Crystal	Space group	System	Theory	Electron work function [eV]
Zr3NiB3	Cmcm	(021) surface, no spin	DFT (r2SCAN)	3.3